Computed values

formula	symmetry	case	theory	remark	result
SrPtAl3	I4mm	-	DFT-r2SCAN	-	electron-phonon resistivity at 300 K 14.2 μΩ-cm
Ga3BN3As	P3m1	-	MACE-MPA-0 (machine-learned potential)	-	shear modulus (VRH average) 73.02 GPa; Young's modulus (Voigt–Reuss–Hill average) 181.9 GPa; elastic constant C11 228.5 GPa; elastic constant C12 80.22 GPa; elastic constant C13 49.49 GPa; elastic constant C33 255.3 GPa
Zn6SSeTe4	P3m1	-	DFT-HSE06	-	calculated bandgap 1.49 eV
NaAuO2	Cmcm	-	DD-r²SCANH	-	calculated E_g^dir 4.084 eV
Cr2Mn	Cmcm	-	MEAM (force field)	-	lowest zone-centre optic mode frequency (negative when imaginary) 100.3 cm^-1
Ta2NbWRu2	Cmmm	at 5 GPa	DFT-HSE06	-	average volume per atom 15.7 Å^3/atom
LuPt	Cmcm	-	DFT-r2SCAN	-	average volume per atom 20.8 Å^3/atom
ordered Sn0.125Ge0.125Si0.75	Pmm2	at p = 2 GPa	GFN1-xTB (tight binding)	without LO-TO splitting	highest-frequency Γ mode without LO–TO splitting 482 cm^-1